When an ordered monolayer of the carboxylic acid C19H38O2 (R-COOH → RCOO* + ½ H2, R = octadecyl) on pristine TiN(100) (4.48 molecules/nm², 2 per cell) is calculated with BEEF-vdW on rev-vdW-DF2 geometries (remark: this kind of calculation missed its lab check; such changes were mostly too negative), the overlayer-induced change in work function ΔW is 0.22 eV. We ran r2SCAN+rVV10 on rev-vdW-DF2 geometries on an ordered monolayer of the alcohol C8H18O (R-OH → RO* + ½ H2, R = octyl) on bare Rh(111) surface (5.36 molecules/nm², 1 per cell) (remark: this kind of calculation missed its lab check; such changes were mostly too negative) and found that its overlayer-induced change in work function ΔW is -1.57 eV. We ran rev-vdW-DF2 on an ordered monolayer of the alkyne C12H5F17 (R-C≡CH → RCC* + ½ H2, R = 1H,1H,2H,2H-perfluorodecyl) on bare Ru(0001) surface (3.17 molecules/nm², 2 per cell) (remark: this kind of calculation missed its lab check; such changes were mostly too negative) and found that its overlayer-induced change in work function ΔW is 0.32 eV. When an ordered monolayer of the thiol C18H38S (R-SH → RS* + H*, R = octadecyl, H* on a surface anion) on bare hexagonal La₂O₃(0001) (4.99 molecules/nm², 2 per cell) is calculated with optB88-vdW on rev-vdW-DF2 geometries (remark: this kind of calculation missed its lab check; such changes were mostly too negative; includes a rearrangement of the surface), the change in work function after coating, taken as the vacuum-level step with band bending neglected is -0.03 eV. We ran rev-vdW-DF2 on an ordered monolayer of the thiol C6H6S (R-SH → RS* + ½ H2, R = phenyl) on bare Pd(111) (4.36 molecules per nm², 2 per cell) (remark: this kind of calculation missed its lab check; r2SCAN+rVV10's magnetism here may be an artefact; such changes were mostly too negative) and found that its overlayer-induced change in work function ΔW is -1.87 eV. We ran rev-vdW-DF2 on an ordered monolayer of the thiol C6HF5S (R-SH → RS* + ½ H2, R = pentafluorophenyl) on bare Ir(111) surface (3.14 molecules/nm², 2 per cell) (remark: this kind of calculation missed its lab check; such changes were mostly too negative; a ring has leant over, and binds through its carbons) and found that its overlayer-induced change in work function ΔW is -0.41 eV. We ran r2SCAN+rVV10 on rev-vdW-DF2 geometries on an ordered monolayer of the phosphonic acid C11H26NO3P (R-PO(OH)2 → RPO3H* + ½ H2, R = 11-aminoundecyl) on bare Cu(100) surface (5.26 molecules/nm², 2 per cell) (remark: this kind of calculation missed its lab check; such changes were mostly too negative; a proton has passed between the heads, so the equation gives their average form) and found that its overlayer-induced change in work function ΔW is -1.01 eV. When an ordered monolayer of the alkyne C20H38 (R-C≡CH → RCC* + ½ H2, R = octadecyl) on bare NiAl(110) (4.33 molecules per nm², 1 per cell) is calculated with BEEF-vdW on rev-vdW-DF2 geometries (remark: this kind of calculation missed its lab check; such changes were mostly too negative), the overlayer-induced change in work function ΔW is -1.31 eV. When an ordered monolayer of C6H6O (R-OH → RO* + H*, R = phenyl, H* on a surface anion) on bare rutile GeO₂(110) (3.74 molecules/nm², 2 per cell) is calculated with rev-vdW-DF2 (remark: this kind of calculation missed its lab check; sensitive to the slab's thickness; such changes were mostly too negative), the change in work function after coating, taken as the vacuum-level step with band bending neglected is -1.35 eV. When an ordered monolayer of the alcohol C12H26O (R-OH → RO* + H*, R = dodecyl, H* on a surface anion) on bare rutile TiO2(110) (2.61 molecules per nm², 1 per cell) is calculated with BEEF-vdW on rev-vdW-DF2 geometries (remark: this kind of calculation missed its lab check; sensitive to the slab's thickness; such changes were mostly too negative), the change in work function after coating, taken as the vacuum-level step with band bending neglected is -1.22 eV. We ran rev-vdW-DF2 on an ordered monolayer of the carboxylic acid C7H5F9O2 (R-COOH → RCOO* + H*, R = 1H,1H,2H,2H-perfluorohexyl, H* on a surface anion) on bare rutile SnO₂(110) (2.33 molecules/nm², 1 per cell) (remark: this kind of calculation missed its lab check; sensitive to the slab's thickness; such changes were mostly too negative) and found that its change in work function after coating, taken as the vacuum-level step with band bending neglected is -0.82 eV. We ran rev-vdW-DF2 on an ordered monolayer of the amine C4H11N (R-NH2 → RNH2*, R = butyl) on bare Ni(111) surface (3.85 molecules/nm², 1 per cell) (remark: this kind of calculation missed its lab check; such changes were mostly too negative) and found that its overlayer-induced change in work function ΔW is -2.79 eV. We ran rev-vdW-DF2 on an ordered monolayer of the alkyne C20H38 (Si-H* + R-C≡CH → Si-CH=CHR*, R = octadecyl) on Si(110) surface whose outermost atoms are each bonded to one terminal H (3.19 molecules/nm², 2 per cell) (remark: this kind of calculation missed its lab check; such changes were mostly too negative) and found that its change in work function after coating, taken as the vacuum-level step with band bending neglected is -0.75 eV. We ran rev-vdW-DF2 on an ordered monolayer of the alkyne C10H18 (R-C≡CH → RCC* + ½ H2, R = octyl) on bare Al(111) surface (3.63 molecules/nm², 1 per cell) (remark: this kind of calculation missed its lab check; such changes were mostly too negative; a thicker slab binds a little more weakly) and found that its overlayer-induced change in work function ΔW is -1.23 eV. We ran rev-vdW-DF2 on an ordered monolayer of the phosphonic acid C18H39O3P (R-PO(OH)2 → RPO3H* + ½ H2, R = octadecyl) on bare WC(0001), ending in W (3.42 molecules per nm², 1 per cell) (remark: this kind of calculation missed its lab check; such changes were mostly too negative) and found that its overlayer-induced change in work function ΔW is -2.50 eV. When an ordered monolayer of the sulfonic acid C8H18O3S (R-SO3H → RSO3* + ½ H2, R = octyl) on bare Ag(111) surface (3.97 molecules/nm², 2 per cell) is calculated with BEEF-vdW on rev-vdW-DF2 geometries (remark: this kind of calculation missed its lab check; such changes were mostly too negative), the overlayer-induced change in work function ΔW is -0.81 eV. We ran optB88-vdW on rev-vdW-DF2 geometries on an ordered monolayer of the amine C10H6F17N (R-NH2 → RNH2*, R = 1H,1H,2H,2H-perfluorodecyl) on pristine RuAl(110) (3.19 molecules/nm², 2 per cell) (remark: this kind of calculation missed its lab check; r2SCAN+rVV10's magnetism here may be an artefact; such changes were mostly too negative; noisy by about 0.05 eV) and found that its overlayer-induced change in work function ΔW is -1.07 eV. When an ordered monolayer of the thiol C7H8S (R-SH → RS* + ½ H2, R = benzyl) on bare Pt(111) surface (4.28 molecules/nm², 2 per cell) is calculated with rev-vdW-DF2 (remark: this kind of calculation missed its lab check; such changes were mostly too negative), the overlayer-induced change in work function ΔW is -2.21 eV. We ran optB88-vdW on rev-vdW-DF2 geometries on an ordered monolayer of the carboxylic acid C9H18O2 (R-COOH → RCOO* + H*, R = octyl, H* on a surface anion) on bare ZnO(10-10) in the wurtzite structure (2.98 molecules/nm², 1 per cell) (remark: this kind of calculation missed its lab check; such changes were mostly too negative) and found that its change in work function after coating, taken as the vacuum-level step with band bending neglected is -0.78 eV. We ran r2SCAN+rVV10 on rev-vdW-DF2 geometries on an ordered monolayer of the amine C18H39N (R-NH2 → RNH2*, R = octadecyl) on bare Ta(110) (3.72 molecules per nm², 2 per cell) (remark: this kind of calculation missed its lab check; such changes were mostly too negative) and found that its overlayer-induced change in work function ΔW is -2.74 eV. We ran BEEF-vdW on rev-vdW-DF2 geometries on an ordered monolayer of the thiol C18H38S (R-SH → RS* + H*, R = octadecyl, H* on a surface anion) on bare α-Al₂O₃(0001) slab (2.56 molecules/nm², 1 per cell) (remark: this kind of calculation missed its lab check; such changes were mostly too negative) and found that its change in work function after coating, taken as the vacuum-level step with band bending neglected is 0.89 eV. We ran optB88-vdW on rev-vdW-DF2 geometries on an ordered monolayer of the amine C10H6F17N (R-NH2 → RNH2*, R = 1H,1H,2H,2H-perfluorodecyl) on bare Re(0001) (2.54 molecules per nm², 1 per cell) (remark: this kind of calculation missed its lab check; such changes were mostly too negative; noisy by about 0.05 eV) and found that its overlayer-induced change in work function ΔW is -1.30 eV. When an ordered monolayer of the carboxylic acid C5H10O2 (R-COOH → RCOO* + H*, R = butyl, H* on a surface anion) on bare GaN(10-10) (4.06 molecules per nm², 2 per cell) is calculated with rev-vdW-DF2 (remark: this kind of calculation missed its lab check; such changes were mostly too negative), the change in work function after coating, taken as the vacuum-level step with band bending neglected is -0.94 eV. We ran r2SCAN+rVV10 on rev-vdW-DF2 geometries on an ordered monolayer of the carboxylic acid C13H23F3O2 (R-COOH → RCOO* + ½ H2, R = 12,12,12-trifluorododecyl) on bare W(110) (4.72 molecules per nm², 1 per cell) (remark: this kind of calculation missed its lab check; such changes were mostly too negative; a carboxylate has bent over, and binds through its carbon too) and found that its overlayer-induced change in work function ΔW is 0.15 eV. We ran BEEF-vdW on rev-vdW-DF2 geometries on an ordered monolayer of the phosphonic acid C8H19O3P (R-PO(OH)2 → RPO3H* + ½ H2, R = octyl) on bare Nb(110) surface (5.21 molecules/nm², 2 per cell) (remark: this kind of calculation missed its lab check; such changes were mostly too negative) and found that its overlayer-induced change in work function ΔW is -2.41 eV. When an ordered monolayer of the phosphonic acid C18H39O3P (R-PO(OH)2 → RPO3H* + H*, R = octadecyl, H* on a surface anion) on pristine AlN(10-10) (3.24 molecules/nm², 1 per cell) is calculated with r2SCAN+rVV10 on rev-vdW-DF2 geometries (remark: this kind of calculation missed its lab check; such changes were mostly too negative; protons moved, so the layer isn't quite the equation's product), the change in work function after coating, taken as the vacuum-level step with band bending neglected is 0.81 eV. When an ordered monolayer of the phosphonic acid C8H19O3P (R-PO(OH)2 → RPO3H* + H*, R = octyl, H* on a surface anion) on pristine RuO₂(110) (3.4 molecules/nm², 2 per cell) is calculated with optB88-vdW on rev-vdW-DF2 geometries (remark: this kind of calculation missed its lab check; r2SCAN+rVV10's magnetism here may be an artefact; such changes were mostly too negative; noisy by about 0.05 eV; without spin, though the layer may be magnetic), the overlayer-induced change in work function ΔW is -0.32 eV. When an ordered monolayer of the phosphonic acid C8H19O3P (R-PO(OH)2 → RPO3H* + ½ H2, R = octyl) on pristine ZrN(100) (3.18 molecules/nm², 1 per cell) is calculated with BEEF-vdW on rev-vdW-DF2 geometries (remark: this kind of calculation missed its lab check; such changes were mostly too negative), the overlayer-induced change in work function ΔW is 0.24 eV. We ran optB88-vdW on rev-vdW-DF2 geometries on an ordered monolayer of the thiol C6H6S (R-SH → RS* + ½ H2, R = phenyl) on bare Ti(0001) (3.85 molecules per nm², 2 per cell) (remark: this kind of calculation missed its lab check; r2SCAN+rVV10's magnetism here may be an artefact; such changes were mostly too negative; noisy by about 0.05 eV; a ring has leant over, and binds through its carbons; a packing with broken molecules is lower, so the layer may not last; without spin, though the layer may be magnetic) and found that its overlayer-induced change in work function ΔW is -1.41 eV. We ran rev-vdW-DF2 on an ordered monolayer of the phosphonic acid C4H11O3P (R-PO(OH)2 → RPO3* + H2, R = butyl) on bare Au(111) surface (4.58 molecules/nm², 1 per cell) (remark: this kind of calculation missed its lab check; such changes were mostly too negative; without the herringbone reconstruction) and found that its overlayer-induced change in work function ΔW is -0.06 eV. When an ordered monolayer of the alkene C20H40 (C-H* + R-CH=CH2 → C-CH2CH2R*, R = octadecyl) on diamond(111), with one H on each top C atom (3.65 molecules per nm², 1 per cell) is calculated with rev-vdW-DF2 (remark: this kind of calculation missed its lab check; such changes were mostly too negative), the change in work function after coating, taken as the vacuum-level step with band bending neglected is -0.39 eV. We ran r2SCAN+rVV10 on rev-vdW-DF2 geometries on an ordered monolayer of the aminosilane C10H12F5NSi (O-H* + R-SiMe2(NMe2) → O-SiMe2R* + HNMe2, R = pentafluorophenyl) on (0001)-oriented alpha-quartz SiO₂ substrate with 9.7 geminal surface hydroxyls per nm² (3.25 molecules/nm², 2 per cell) (remark: this kind of calculation missed its lab check; such changes were mostly too negative; includes a rearrangement of the surface) and found that its change in work function after coating, taken as the vacuum-level step with band bending neglected is 0.05 eV.